TiW₈ (space group I4/mmm) by EAM (force field) -> lowest zone-center optical phonon frequency (negative if imaginary) 109.0 cm^-1
TiNb₂As (space group I4̄) by SevenNet-l3i5 (machine-learned potential) -> lowest zone-center optical phonon frequency (negative if imaginary) 56.33 cm^-1
Cu₂Ru₃O₈ (space group C2/m) by MACE-MPA-0 (machine-learned potential) (remark: doubtful: it relaxed to a cell whose proportions differ from the given one's by over 8%) -> lowest zone-center optical phonon frequency (negative if imaginary) 68.76 cm^-1
LaC₈ (space group P6/mmm) by PET-OMAD-S (machine-learned potential) -> lowest zone-center optical phonon frequency (negative if imaginary) 79.51 cm^-1
Pt₂NiCu₃ (space group I4₁/amd) by EAM (force field) -> lowest zone-center optical phonon frequency (negative if imaginary) 65.71 cm^-1
CoPt2Ge4 (space group C2/m) by DFT (PBEsol) -> lowest zone-center optical phonon frequency (negative if imaginary) 79.17 cm^-1
SrMgAg (space group P4/nmm) by PET-OMat-S (machine-learned potential) -> lowest zone-center optical phonon frequency (negative if imaginary) 67.79 cm^-1
Au4In2Sb (space group R-3m) by DFT (PBEsol) -> lowest zone-center optical phonon frequency (negative if imaginary) 39.82 cm^-1
LaCu₂SnSb (space group P4/nmm) by DFT (PBEsol) -> lowest zone-center optical phonon frequency (negative if imaginary) -31.08 cm^-1
Sc₆C₂Bi₃ (space group I4/mmm) by PET-OMat-S (machine-learned potential) -> lowest zone-center optical phonon frequency (negative if imaginary) 44.08 cm^-1
W₄B₃ (space group C2/m) by PET-OMat-S (machine-learned potential) -> lowest zone-center optical phonon frequency (negative if imaginary) 129.2 cm^-1
Sc₈AgGa₂ (space group C2/m) by PET-OMAD-S (machine-learned potential) -> lowest zone-center optical phonon frequency (negative if imaginary) 28.20 cm^-1
Lu₂PbCl₂ (space group R3̄m) by rVV10 -> lowest zone-center optical phonon frequency (negative if imaginary) 65.26 cm^-1
CaLa₂Ni₂ (space group Cmmm) by DFT (PBEsol) -> lowest zone-center optical phonon frequency (negative if imaginary) 56.93 cm^-1
Cs₂PbSbH (space group P2₁/m) by DFT (PBEsol) -> lowest zone-center optical phonon frequency (negative if imaginary) 18.32 cm^-1
Ga₂Al₃P₄As (space group Imm2) by PET-OMat-S+D3(BJ) (machine-learned potential) -> lowest zone-center optical phonon frequency (negative if imaginary) 74.12 cm^-1
Ba₂Pd₆AlSb (space group R3̄m) by SevenNet-0 (machine-learned potential) -> lowest zone-center optical phonon frequency (negative if imaginary) 32.78 cm^-1
Hg₂Zn₃Te₅ (space group Cm) by Stillinger-Weber (force field) -> lowest zone-center optical phonon frequency (negative if imaginary) 41.76 cm^-1
CaV₃O₈ (space group C2/m) by DFT (PBEsol) -> lowest zone-center optical phonon frequency (negative if imaginary) 92.81 cm^-1
Au3CuIn (space group P21/c) by PET-MAD-S 1.6 (machine-learned potential) -> lowest zone-center optical phonon frequency (negative if imaginary) 26.18 cm^-1
Ru₂O₅ (space group C2/m) by MACE-MPA-0 (machine-learned potential) -> lowest zone-center optical phonon frequency (negative if imaginary) 133.8 cm^-1
Ca₂GaGeAs (space group P2₁/m) by PET-OMAD-S (machine-learned potential) -> lowest zone-center optical phonon frequency (negative if imaginary) 49.89 cm^-1
Au3Cu7 (space group C2/m) by PET-OMat-S (machine-learned potential) -> lowest zone-center optical phonon frequency (negative if imaginary) 60.09 cm^-1
ZrRh₃Zn₂ (space group P3̄m1) by DFT (PBEsol) -> lowest zone-center optical phonon frequency (negative if imaginary) 68.98 cm^-1